DFT results

At the r2SCAN meta-GGA level, orthorhombic InNa3S2 (No. 47) (remark: without LO-TO splitting) shows a highest zone-center phonon of 337 cm⁻¹.